DFT results

| crystal | system | theory | lowest spin population (Hirshfeld) on an individual dimethylamide ligand | highest Hirshfeld spin population ρ_spin on a single NMe₂ ligand |
|---|---|---|---|---|
| gaseous Ti(SiH3)(NMe2)3⁻ | doublet, anion of: tris(dimethylamido)(silyl)titanium | ωB97X-D3(BJ) | 0.02 | 0.03 |